{"compound": "Ag3PTe4", "space_group": "Pmn21", "system": "(100) surface, 4.3 Å film", "method": "PBEsol", "surface energy γ [J m⁻²]": 0.4}